First-principles data

Task: estimate the r2SCAN, of the electrons alone, at long wavelengths result for NaScSe2 [R-3m].
Answer: birefringence 0.465 and refractive index 2.517

Task: estimate the HSE06 result for the yttrium zirconium oxide Y$_2$Zr$_3$O$_9$ [P-1, triclinic].
Answer: calculated least direct gap 5.44 eV

Task: estimate the r2SCAN+rVV10 result for AlI$_2$Br [Cmc2$_1$, orthorhombic].
Answer: volume 38.8 Å³/atom

Task: estimate the r2SCAN result for TiOF2 [P2/m].
Answer: electronic permittivity 3.58, lowest optical vibration -107 cm⁻¹, highest vibration at Γ, with the longitudinal shift 1026 cm⁻¹, largest principal refractive index 2.19 and largest principal Born charge of Ti 9.16 e

Q: What does r2SCAN+rVV10 give for HgSn2S5 [P21/m] (remark: or more)?
A: The hole mass in the heaviest direction is 50 mₑ.

Q: What does an independent-particle absorption spectrum (r2SCAN+D4, shifted to HSE06's gap) give for α-titanium nitride bromide [Pmmn, orthorhombic]?
A: The photon energy at which absorption reaches 1 per μm is 1.60 eV, the electronic permittivity by independent particles is 7.10, the spread of the onset of absorption between polarisations is 1.44 eV, the absorption coefficient at 1550 nm is 0.00 per μm and the calculated height of the onset of absorption above the band gap is 0.00 eV.

Q: What does PBEsol with the coupling to phonons give for Co2CeB2C [I4/mmm]?
A: The Sommerfeld coefficient γ is 7.77 mJ/(mol K²).

Task: estimate the LDA result for elpasolite NaCs2SbCl6.
Answer: depth of absorption at 30.4 nm by TDDFT 135.0 nm, depth of absorption at 58.4 nm by TDDFT 15.3 nm, reflectance at 30.4 nm by TDDFT 0.26 %, reflectance at 58.4 nm by TDDFT 6.6 % and depth of absorption at 30.4 nm over that at 58.4 nm 8.8